1. a-InGaZnO$_4$ at a low density of 4.75 g/cm³, O atom (neighbours Ga at 1.86 Å (which has 3 O), Zn at 1.88 Å (4 O), In at 2.23 Å (6 O), Zn at 2.31 Å (5 O); 2.87 Å from the defect) at interstitial H (charge -1; as H on metal; nearest metals Ga at 1.6 Å, Zn at 2.4 Å, Ga at 3.3 Å, Zn at 3.4 Å and Zn at 3.5 Å): LAK on r²SCAN geometries (remark: such values missed their lab check; a learned potential made the glass; usually not the lowest form at this charge) electric quadrupole coupling constant C_Q of the O-17 nucleus 3.52 MHz, quadrupolar asymmetry 0.33